{"compound": "Y₃Sb₂Te", "system": "(101̄0)-oriented slab, about 11 Å thick ({211} on the underlying cubic axes), with Lu for the outermost Y", "method": "PBEsol", "mean nearest-neighbour distance [Å]": 2.946, "thickness between the outermost atoms [Å]": 10.12, "shortest interatomic distance between a substituted site and the remainder of the film [Å]": 2.807}
{"compound": "MnNi3", "space_group": "P63/mmc", "system": "(0001) surface, 4.0 Å film", "method": "r2SCAN", "mean nearest-neighbour distance [Å]": 2.423, "slab thickness d between the centres of the outermost atoms [Å]": 2.321, "minimum interatomic distance [Å]": 2.386}
{"compound": "(1 1 0) LiZrRhPb surface", "space_group": "F4̄3m, No. 216", "system": "9.2 Å film", "method": "r2SCAN", "mean nearest-neighbour distance [Å]": 2.641, "slab thickness d between the centres of the outermost atoms [Å]": 9.763, "minimum interatomic distance [Å]": 2.582}
{"compound": "(1 0 0) YCo₂P₂ surface", "space_group": "P4/nmm, No. 129", "system": "5.8 Å film", "method": "r2SCAN", "mean nearest-neighbour distance [Å]": 2.346, "slab thickness d between the centres of the outermost atoms [Å]": 4.481, "minimum interatomic distance [Å]": 2.170}
{"compound": "(1 0 1) Ba₃In₂O₄S₂ surface", "space_group": "I4/mmm, No. 139", "system": "12.7 Å film", "method": "HSE06", "mean nearest-neighbour distance [Å]": 2.404, "slab thickness d between the centres of the outermost atoms [Å]": 11.89, "minimum interatomic distance [Å]": 2.109}
{"compound": "(1 0 1) Sc₄ZrAg₅ surface", "space_group": "P4/mmm, No. 123", "system": "9.9 Å film", "method": "r2SCAN", "mean nearest-neighbour distance [Å]": 2.864, "slab thickness d between the centres of the outermost atoms [Å]": 9.296, "minimum interatomic distance [Å]": 2.822}
{"compound": "W4Mo3", "space_group": "C2/m", "system": "(001) surface, 10.4 Å film", "method": "r2SCAN", "mean nearest-neighbour distance [Å]": 2.626, "slab thickness d between the centres of the outermost atoms [Å]": 9.264, "minimum interatomic distance [Å]": 2.554}
{"compound": "Hf₃MoRu₂", "system": "(110)-oriented slab, about 11 Å thick, with Co for the outermost Ru", "method": "PBEsol", "mean nearest-neighbour distance [Å]": 2.683, "thickness between the outermost atoms [Å]": 9.035, "shortest interatomic distance between a substituted site and the remainder of the film [Å]": 2.543}
{"compound": "(0 1 0) MgCdSSe surface", "space_group": "Cm, No. 8", "system": "4.2 Å film", "method": "HSE06", "mean nearest-neighbour distance [Å]": 2.428, "slab thickness d between the centres of the outermost atoms [Å]": 2.776, "minimum interatomic distance [Å]": 2.368}
{"compound": "(101̄1) Mg₃Ga surface", "space_group": "R3̄m, No. 166", "system": "10.4 Å film", "method": "r2SCAN", "mean nearest-neighbour distance [Å]": 2.901, "slab thickness d between the centres of the outermost atoms [Å]": 7.838, "minimum interatomic distance [Å]": 2.833}
{"compound": "Pb5SSe3Te", "space_group": "I4mm", "system": "(100) surface, 6.5 Å film", "method": "HSE06", "mean nearest-neighbour distance [Å]": 2.761, "slab thickness d between the centres of the outermost atoms [Å]": 4.634, "minimum interatomic distance [Å]": 2.491}
{"compound": "(1 0 0) Cs₂OsO₂Cl₄ surface", "space_group": "I4/mmm, No. 139", "system": "14.4 Å film", "method": "HSE06", "mean nearest-neighbour distance [Å]": 2.380, "slab thickness d between the centres of the outermost atoms [Å]": 14.04, "minimum interatomic distance [Å]": 1.719}